With r2SCAN+rVV10, we obtain for the band of the antisymmetric deformation of CH3 bonded to N (mixed with the umbrella of CH3 bonded to N; 8 modes per cell) at the reacting site after the step O-H* + SiMe2(NMe2)2 → O-SiMe(NMe2)2* + CH4 on a-SiO2 with 4.1 surface OH sites per nm² (1.5 nm² per periodic cell) (remark: such values missed their lab check in r2SCAN+rVV10; one small patch, and a learned potential made the glass; the product may have lower forms) a harmonic wavenumber (intensity-weighted mean) of 1490 cm-1 and a harmonic wavenumber with D in place of H of 1070 cm-1.
With PBEsol on rescaled r2SCAN geometries, we obtain for a Cl_i center in RuAl intermetallic [Pm-3m] (lowest-energy site, Cl coordinated by 2 Al and 4 Ru, relative to gas-phase Cl2) (remark: not checked against measurements) a solution energy (without zero-point energy) of 4.43 eV and a solution energy (with zero-point energy from r2SCAN) of 4.48 eV.
Calculations on Hf0.5Zr0.5O2:Gd,Ge (antipolar Pbca, Gd = 12.5% of cations, Ge = 6.25% of cations, compensating V_O = 3.12% of O sites) (fully relaxed, single Hf13Zr13Gd4Ge2O62 SQS) with r2SCAN (remark: not checked against measurements) yield a shortest edge of the pseudocubic cell of 5.068 Å, a middle edge of the pseudocubic cell of 5.136 Å and a longest edge of the pseudocubic cell of 5.259 Å.
Calculations on the reaction [C6H6N]* + MoCl5 → Cl* + [C6H6N]MoCl4* at a full inhibitor layer of aniline (bound by aniline + OH* → C6H6N* + H2O; 3.9 per nm²) on a-Ta2O5 slab with 4.7 surface OH per nm² (in-plane cell area 1.27 nm²) with HSE06-D3(BJ)//r2SCAN+rVV10 (remark: not checked against measurements; from a constrained structure, not a true saddle; one patch of a glass that a learned potential made; the slab has a lower form; the top may be a constrained point on the way into the layer) yield a transition-state energy (relative to the separated reactants) of -0.47 eV.
With r2SCAN ΔSCF, we obtain for an O atom (bonded to 4 Zr at 2.05 to 2.50 Å; 4.4 Å into the amorphous ZrO2 from the electrode's outer plane) in a stack of TiN(001)/a-ZrO2/TiN(001) stack (remark: atoms' shifts narrowly missed their lab check; one small model of the interface; the stack has a lower, rebuilt form; the shift's zero is unsure by a few tenths of an eV) a core-level O 1s binding-energy shift (relative to the mean line 3 to 5.5 Å from the metal in the amorphous ZrO2) of -0.33 eV.
Calculations on Ni2In3 intermetallic [P-3m1] with r2SCAN with spin–orbit coupling (remark: not checked against measurements) yield an electron-phonon coupling constant λ of 0.160, a transport electron-phonon coupling constant λ_tr (along a) of 0.175, a transport electron-phonon coupling constant λ_tr (along c) of 0.158 and a logarithmic average phonon energy ω_log of 14.5 meV.
Calculations on polar orthorhombic (Pca21) HfO2 with Te on 12.5% of the cation sites (fully relaxed, single Hf28Te4O64 SQS) with r2SCAN (remark: not checked against measurements) yield a mean optical permittivity of 4.97.
Calculations on the gas-phase reaction RuCl → Ru + Cl with a collision-limit estimate on CCSD(T)//PBE0-D3(BJ) (remark: not checked against measurements; spin-orbit coupling is treated only roughly; the program warned about an electronic state) yield a log10 of an upper bound on the high-pressure rate constant in s⁻¹ (200 °C) of -21.7, a log10 of an upper bound on the high-pressure rate constant in s⁻¹ (300 °C) of -15.3 and a log10 of an upper bound on the high-pressure rate constant in s⁻¹ (400 °C) of -10.8.
Calculations on the initially bare (110) surface of rutile TiO2 after exchanging 1.7 oxygen atoms per square nanometer for 2 chlorine atoms apiece (1.15 nm² slab cell) with RPBE//r2SCAN+rVV10 (remark: a rebuilt layer, which a real surface needn't reach; sensitive to the slab's thickness) yield a shift of the vacuum level from the unmodified surface (against the potential deep in the slab) of 0.76 eV.
With transition-state theory with Eckart tunneling on CCSD(T)//ωB97X-D3(BJ), we obtain for the gas-phase protolysis NbF5 + CH3CH(CH3)OH → Nb(CH3CH(CH3)O)F4 + HF (remark: the same calculation in ωB97M-V missed its lab check on rates; overstated, as the saddle lies below the reactants; its basis overbinds saddles with such heavy atoms, so the barrier is probably too low) a log10 of the rate constant in cm³ molecule⁻¹ s⁻¹ (100 °C, high-pressure limit) of -13.1, a log10 of the rate constant in cm³ molecule⁻¹ s⁻¹ (200 °C, high-pressure limit) of -13.5, a log10 of the rate constant in cm³ molecule⁻¹ s⁻¹ (300 °C, high-pressure limit) of -13.8 and a log10 of the rate constant in cm³ molecule⁻¹ s⁻¹ (400 °C, high-pressure limit) of -14.0.
Calculations on an F atom (in CF; bonded to C) of reacted CF2 (split into CF (on Co and Si) and F (on Si)) on bare CoSi2(111), ending in a Si-Co-Si trilayer (coverage 0.91 per nm²) with RPBE ΔSCF on r2SCAN+rVV10 geometries (remark: its lab check passed, but had no case like this; other products may be lower) yield a core-level F 1s binding energy (from the Fermi level, calibrated to one measured line) of 684.71 eV.
With B2GP-PLYP-D3(BJ)//ωB97X-D3(BJ), we obtain for SiI⁺ formation from gas-phase SiFI (e⁻ + SiFI → SiI⁺ + F + 2e⁻) (remark: not checked against measurements) a thermochemical threshold energy at 0 K of 13.23 eV.
Calculations on Ru/Si-terminated RuSi(110) (CsCl structure) with one Si atom at a depth of 4.2 Å replaced by B with rev-vdW-DF2 (remark: this method missed its lab check on pure metals) yield a substitution energy (B taken from gaseous BH3 minus 3/2 H2, Si returned to solid Si) of 0.59 eV.
With ωB97X-D3(BJ), we obtain for the gas-phase silylation Pt(CH3)3Cp + Si2H6 → Pt(SiH3)(CH3)2Cp + SiH3CH3 a reaction entropy at 298 K and 1 bar of -9.4 J/(mol K) and a zero-point contribution to the reaction enthalpy of 2.1 kJ/mol.
With HSE06, we obtain for V_N–V_Si in β-N4Si3 (lowest-energy structure taken separately for each charge) (remark: not checked against measurements) a lowest principal value of the elastic dipole (positive if it expands the crystal) (charge -1, Fermi level at the valence band top) of -24.2 eV, a middle principal value of the elastic dipole (positive if it expands the crystal) (charge -1, Fermi level at the valence band top) of -7.7 eV and a highest principal value of the elastic dipole (positive if it expands the crystal) (charge -1, Fermi level at the valence band top) of -4.6 eV.
Calculations on a free-standing (001) film of 4 cation layers cut from monoclinic (P21/c) ZrO2 (in-plane lattice relaxed, with areas as cut, bare) with r2SCAN+rVV10 (remark: not checked against measurements; the film left that phase as it relaxed, and what it became depends on the search) yield a mean bond length of O bound to 2 cations (at the surface) of 1.98 Å, a mean Bader charge of O bound to 2 cations (at the surface) of -1.24 e, a mean bond length of O bound to 4 cations (at the surface) of 2.23 Å and a mean Bader charge of O bound to 4 cations (at the surface) of -1.38 e.